oxygen on a monolayer of Rh on Rh on Ru(0001) at -2% strain by BEEF-vdW (Quantum ESPRESSO) -> energy of adsorption of oxygen at 1/4 ML surface coverage -1.85 eV, wavenumber of the perpendicular mode of adsorbed O at 1/4 ML 478 cm-1
S-doped a-Ti0.50(Si,Ge)0.50/Si0.5Ge0.5 contact sample 11 (dopant on Si site 1, plane 1, coordination: 2 Ge + 2 Si) by r2SCAN (VASP, relaxed, force limit: 0.01) -> energy change on segregation from the bulk -1.45 eV, electron SBH shift -0.110 eV, volume change on adding the dopant -0.525 Å^3
chemisorbed O on 1 ML V/Re(0001) by HSE06 (VASP) -> energy of adsorption of oxygen at 1/4 ML surface coverage -6.62 eV
Pb migration along Si³⁺-O-Si⁴⁺ at the Si(110)/SiO2 interface under -0.1% strain (model A, across site 18, Si-O-Si angle 143°) by r2SCAN (VASP, relaxed, arrangements: 3) -> formation energy referenced to the atom in crystalline Si 1.91 eV, energy difference for the hop (final minus initial) -0.00540 eV